First-principles data

We ran DD-PBE0 on HSE06 geometries on the C_{O}–Mg_{Zr} pair in monoclinic zirconium(IV) oxide (charge +1, spin 1/2, on the O site with 3 Zr at a mean 2.09 Å, about C1 symmetry, nucleus: Zr with 7 O at 2.10 to 2.20 Å, 3.36 Å from the atom with the most spin) (remark: this charge is never the stable one; the isotropic part lacks core polarization) and found that its b(⁹¹Zr) (axial hf coupling, A∥ = a + 2b) is -1.35 MHz.

We ran DD-PBE0 on HSE06 geometries on the N_{O}–Sr_{Hf} pair in hafnium zirconate (HfZrO4) (Pc) (polar orthorhombic phase, Hf and Zr in alternate (001) planes, charge +2, spin 1/2, on the O site with 2 Hf and 1 Zr at a mean 2.11 Å, about C1 symmetry, nucleus: Zr with 7 O at 2.05 to 2.44 Å, 3.3 Å from the atom with the most spin) (remark: the isotropic part lacks core polarization) and found that its b(⁹¹Zr) (axial hf coupling, A∥ = a + 2b) is -2.11 MHz.